Simulation summary

formula & space group & system & method & remark & bulk modulus [GPa] \\
\hline
PdAuGa$_{2}$ & P4/mmm & - & HSE06 & - & 125 \\
Ti$_{4}$RuCu$_{3}$ & Pmm2 & - & PET-OMat-S (machine-learned potential) & - & 132 \\
GaAl$_{6}$P$_{7}$ & R3m & - & MACE-MPA-0 (machine-learned potential) & - & 93 \\
BaTaO$_{3}$ & Pm$\bar{3}$m & - & PBEsol+U & - & 196 \\
FeAl$_{4}$ & I4/m & - & PET-OMat-S (machine-learned potential) & - & 117 \\
Cs$_{2}$InF$_{5}$ & P4/mmm & - & SevenNet-0 (machine-learned potential) & - & 17 \\
Na3Mg4Y & P4/mmm & - & r2SCAN & - & 21 \\
LaGaN$_{2}$ & P3$_{1}$21 & - & MACE-MPA-0 (machine-learned potential) & - & 113 \\
bismuth niobate & P2/c & - & SevenNet-0 (machine-learned potential) & - & 80 \\
MoAu5 & P2/m & - & EAM (force field) & - & 157 \\
Ba3Ga2Ge2 & Immm & - & PET-MAD-S 1.6 (machine-learned potential) & - & 37 \\
AuAlS2 & P42/m & - & PBEsol & doubtful: it relaxed to a cell whose proportions differ from the given one's by over 8% & 13 \\
RhCd$_{3}$Cu$_{4}$ & I4/mmm & with the lattice vectors of RhAu$_{3}$Cu$_{4}$ & PBEsol & - & 172 \\
Sr$_{3}$ZnSb$_{2}$O$_{9}$ & P$\bar{3}$m1 & - & PET-OMat-S (machine-learned potential) & - & 131 \\
Zr$_{2}$VW$_{3}$ & P4/mmm & - & MACE-MPA-0 (machine-learned potential) & - & 179 \\
AlBSb$_{2}$ & R3m & - & PBEsol & - & 68 \\